Calculated properties

Formula  Symmetry  System  Method  Remark  Result
silver indium selenide  P4<sub>2</sub>/m, tetragonal  -  LAK  -  hole eff. mass (directional harmonic avg.) 1.080 m0
AgCuGa<sub>2</sub>O<sub>4</sub>  P-6m2, hexagonal  -  DFT-PBEsol  doubtful  hole eff. mass (directional harmonic avg.) 4.792 m0
CoLi<sub>4</sub>S<sub>7</sub>Sn<sub>2</sub>  C2, monoclinic  -  DFT-r2SCAN  doubtful  hole eff. mass (directional harmonic avg.) 3.667 m0
ordered PbS<sub>0.25</sub>Se<sub>0.25</sub>Te<sub>0.5</sub>  Imma, orthorhombic  shear strain of +1.5% between the [010] and [001] directions  DFT-PBEsol  -  hole eff. mass (directional harmonic avg.) 0.102 m0; strain energy per atom 0.344 meV atom⁻¹; shear stress component 0.245 GPa
Ga2AlB2N5  R3m  -  vdW-DF3-opt2  -  hole eff. mass (directional harmonic avg.) 0.700 m0
Ca2LaPO6  P21/c  -  DFT-PBEsol  -  hole eff. mass (directional harmonic avg.) 2.117 m0
carbon dioxide  P4<sub>2</sub>/mnm, tetragonal  -  rVV10  doubtful  hole eff. mass (directional harmonic avg.) 3.193 m0
N<sub>6</sub>Zn  C2, monoclinic  -  DFT-r2SCAN  -  hole eff. mass (directional harmonic avg.) 1.699 m0
n-decane (C<sub>10</sub>H<sub>22</sub>)  -  -  HSE06+D3  doubtful  hole eff. mass (directional harmonic avg.) 1.554 m0
double perovskite La<sub>2</sub>NaO<sub>6</sub>Ta  -  under biaxial strain of +0.8% in the (100) plane  DFT-PBEsol  doubtful  hole eff. mass (directional harmonic avg.) 2.934 m0
Br<sub>3</sub>I  P-1, triclinic  -  rev-vdW-DF2  -  hole eff. mass (directional harmonic avg.) 1.833 m0
C<sub>10</sub>H<sub>8</sub>Cl<sub>2</sub>CuI<sub>2</sub>N<sub>2</sub>  P-1, triclinic  +1.5% uniaxial strain parallel to [100]  HSE06+D3(BJ)  doubtful  hole eff. mass (directional harmonic avg.) 1.577 m0